Calculations on the band of the symmetric Si-H stretch of SiH3 bonded to Si (one mode per cell) at the reacting site before the step Si2H5* → SiH* + SiH4(g) (at two bonded surface atoms (Si-Si2H5 and Si-H)) on otherwise H-covered Si(110) (1.3 nm² cell) with rev-vdW-DF2 yield a harmonic wavenumber of 2132 cm-1.